First-principles data

With r2SCAN meta-GGA, we obtain for PdNi5Te8 in F-43m a formation energy of -0.25 eV atom⁻¹.

Calculations on stannite Cu2HgGeS4 with r2SCAN+SOC (remark: doubtful: it includes the strain energy of another functional's geometry) yield a formation energy of -0.40 eV atom⁻¹.

With mBEEF, we obtain for tetragonal lanthanum nickel germanide LaNiGe in #129 (remark: doubtful: it includes the strain energy of another functional's geometry) a formation energy of -0.75 eV atom⁻¹.

With r2SCAN-L, we obtain for tetragonal Pt-Ni-Ag compound Pt2NiAg in #123 (remark: doubtful: it includes the strain energy of another functional's geometry) a formation energy of -0.04 eV atom⁻¹.

With DFT-LDA, we obtain for monoclinic tin titanium niobium sulfide SnTiNb2S8 in #8 (remark: doubtful: it includes the strain energy of another functional's geometry) a formation energy of -1.16 eV atom⁻¹.

Calculations on TiNiAl6 in C2/m with PET-OMat-S (machine-learned potential) yield a formation energy of -0.28 eV atom⁻¹.

With GGA-PBEsol, we obtain for Ag12In3Au in Fmm2 a formation energy of -0.07 eV atom⁻¹.

With r2SCAN meta-GGA, we obtain for monoclinic Ca-Mg-Au-In compound CaMgAuIn in #12 a formation energy of -0.60 eV atom⁻¹.

Calculations on rhombohedral Ru-Ni compound Ru5Ni in #155 with GGA-PBEsol yield a formation energy of 0.06 eV atom⁻¹.

Calculations on monoclinic InSbSTe2 in #6 with DFT-LDA (remark: doubtful: it includes the strain energy of another functional's geometry) yield a formation energy of -0.26 eV atom⁻¹.

With MS1, we obtain for Nb2Ru in P-3m1 (remark: doubtful: it includes the strain energy of another functional's geometry) a formation energy of -0.29 eV atom⁻¹.

Calculations on Ni8Au3 in C2/m with GGA-PBEsol yield a formation energy of 0.08 eV atom⁻¹.